A P substitutional on As (next to 2 As and 8 V) in V5As3 [C2/c, #15] (1 in 12) was studied in HSE, where its N(E) within ~0.4 eV of EF equals 0.425 states/eV per atom. Within r²SCAN, a (100)-oriented V2MoO6 surface [P42/mnm, #136] (9.3 Å film) (remark: doubtful: it includes the strain energy of another functional's geometry) is found to have a surface energy σ of 0.71 J/m2. Sc5Ga2Te [Fmmm, #69] was studied in HISS, where its N(E) within ~0.4 eV of EF equals 0.767 states/eV per atom. Within r²SCAN, MgTi4SnC2 [P-6m2, #187] is found to have a cell parameter a of 3.135 Å and a c-axis lattice parameter of 14.30 Å. Within HSE, the (110) surface of Ca4ZnAl [P4/mmm] (10.4 Å film) (remark: doubtful) is found to have a N(E) within ~0.2 eV of EF of 0.612 states/eV per atom. Within r²SCAN, W substituting for Nb in ZrNb3O6 [R-3] (1 in 12) is found to have a total magnetic moment per cell of 1 μB and a highest spin moment of any atom of 0.266 μB. CaZnSe2 [Cmmm, #65] was studied in WC, where its calculated energy gap equals 1.87 eV. Within rMS-RPBEl, In3Ga2AsSb4 [P1, #1] is found to have a calculated occupied-unoccupied gap of 0.000 eV. Pd2Au4In5Sn3 [P1] was studied in PET-OMAD-S (machine-learned potential), where its formation enthalpy equals -0.27 eV/atom. A Bi substitutional on Cu in Sr2CuO3 [Immm, #71] (1 in 5) was studied in PET-MAD-S 1.6 (machine-learned potential), where its substitution energy E_sub equals 1.33 eV. IrSb2 [P21/c, #14] was studied in r²SCAN, where its formation enthalpy equals -0.45 eV/atom. Within MACE-MPA-0+D3(BJ) (machine-learned potential), a Br substitutional on S (next to 1 Pt and 2 Sn) in Sn2PtS6 [C2/m, #12] (1 in 18) is found to have a substitution energy E_sub of -0.07 eV. Within WC, a neutral vacancy on the Pb sublattice (site 1 of 4) in Pb7SeTe6 [P-1, #2] (28-atom cell, from the pure elements) (remark: doubtful) is found to have an E_f of 2.04 eV. a (010)-oriented Nb2WRuO8 surface [Cmmm, #65] (10.3 Å film) was studied in vdW-DF3-opt2, where its N(E) within ~0.2 eV of EF equals 0.583 states/eV per atom. A Pd substitutional on Ni (site 1 of 3) in Fe4PtNi3 [P4/mmm, #123] (1 in 12) was studied in SevenNet-l3i5 (machine-learned potential), where its substitution energy E_sub equals -0.16 eV. Br substituting for Se (next to 3 As) in Sn2As2Se5 [P-3m1] (1 in 20) was studied in HSE (remark: doubtful: the cells may differ in a second way, such as a distortion that only some of them made, so their differences needn't come from the stated change), where its calculated widest gap in the density of states around EF equals 0.581 eV. A neutral Y vacancy (site 2 of 3) in Y7Rh3 [P63mc] (40-atom cell, Y-rich) was studied in HSE (remark: doubtful: it includes the strain energy of another functional's geometry), where its E_f equals 2.85 eV. Within GGA-PBEsol, a (010)-oriented CuGe2As3 surface [Imm2, #44] (5.9 Å film) is found to have a N(E) within ~0.2 eV of EF of 0.216 states/eV per atom. An I substitutional on Cl (site 2 of 3) in alpha-TcCl3 (1 in 18) was studied in HSE, where its calculated widest gap in the density of states around EF equals 1.244 eV and its calculated occupied-unoccupied gap equals 1.244 eV. Pt2Al3 [P-3m1] was studied in HISS+SOC, where its N(E) within ~0.4 eV of EF equals 0.150 states/eV per atom. Within HSE, a Ba substitutional on Rb in RbCaH2F [P4/mmm, #123] (1 in 6) is found to have a calculated widest gap in the density of states around EF of 3.935 eV and a calculated occupied-unoccupied gap of 0.000 eV. Within GGA-PBEsol, the (11-20) surface of B4P3As [P3m1] (6.5 Å film) is found to have a surface energy σ of 1.67 J/m2. A Pb substitutional on Sn in Au2Cu2Sn [P4/mbm, #127] (1 in 6) was studied in r²SCAN, where its cell parameter a equals 7.039 Å, its c-axis lattice parameter equals 3.341 Å, its mean distance between the dopant and its 4 nearest neighbours equals 2.783 Å and its per-atom volume change ΔV/V0 equals 0.817 %. Li4Sc3InTe8 [C2/m, #12] was studied in HISS+SOC (remark: doubtful: it includes the strain energy of another functional's geometry), where its mixing energy relative to LiScTe2 and LiInTe2 in the Pnnm structure equals 7.997 meV per atom.